First-principles data

HISS run on rhodium tribromide (RhBr3), substitutional sulfur on the bromine site in a sheet, 1-in-24 replacement (remark: doubtful) finished: ionization energy = 7.8 eV
r²SCAN+D3(BJ)-ATM run on RuAsO4 [I41md, No. 109] finished: density of states within about 0.4 eV of the Fermi level = 0.367 states/eV per atom